Calculated properties

According to PET-MAD-S 1.6 (machine-learned potential), YRuRhAs2 in I-4m2 has a mean atomic volume of 18 Å³/atom.
According to DFT-PBEsol, LaZr₃Al₈ intermetallic in P3m1, No. 156 (remark: without LO-TO splitting) has a maximum zone-center phonon frequency (no LO-TO splitting) of 456 cm^-1.
According to DFT-r2SCAN, Ru₂BaBGe₂ in P4/mmm, No. 123 has a mean atomic volume of 18 Å³/atom.
According to SevenNet-0+D3(BJ) (machine-learned potential), LaYO₂ (lanthanum yttrium oxide) in R3̄m, No. 166 (remark: without LO-TO splitting) has a maximum zone-center phonon frequency (no LO-TO splitting) of 583 cm^-1.
At the r2SCAN-L level, Ba2HfTiRh2P4 in C222 shows a mean atomic volume of 21 Å³/atom.
At the DFT-r2SCAN level, NiAs-type baria (-2% equibiaxial strain in (101̄0)) shows a unit-cell edge length c of 6.483 Å, a crystallographic density Dx of 6.342 g/cm³, an average nearest-neighbor distance of 2.702 Å, a shortest center-to-vertex distance in the O coordination polyhedron of 2.702 Å, a d_max from O to its first coordination shell of 2.754 Å and an εzz (z normal to the (101̄0) plane) of 1.834 %. Experimentally, unstrained BaO (Fm-3m) has a density of 5.992 g/cm³.
According to DFT-HSE06, InSc intermetallic in P4/mmm, No. 123 has a DOS near EF (about ±0.2 eV) of 0.650 states/eV per atom.
According to DFT (LDA), NaBrF₂ in P6₃/mmc, No. 194 (uniaxial strain ε = -1% along [0001]) has an elastic strain energy of 0.305 meV/atom and a tension-positive uniaxial stress of -0.568 GPa.
At the BEEF-vdW level, Ru5Pt in P-62m shows a mean atomic volume of 14 Å³/atom.
According to rSCAN, ordered ScTe₀.₅Se₀.₅ in P6̄m2, No. 187 (uniaxial strain ε = +4.5% along [0001]) has a DOS near EF (about ±0.2 eV) of 0.763 states/eV per atom, an average Fermi velocity of 3.001 10⁵ m/s, an elastic strain energy of 12.25 meV/atom and a tension-positive uniaxial stress of 3.608 GPa.
At the N12-SX level, Si₇C in Pmm2, No. 25 (in the unit cell of Ge₇C) shows a computed bandgap energy of 0.6 eV.
According to PET-OMat-S (machine-learned potential), RhZn₂Ga intermetallic in P6₃/mmc, No. 194 has a mean atomic volume of 16 Å³/atom.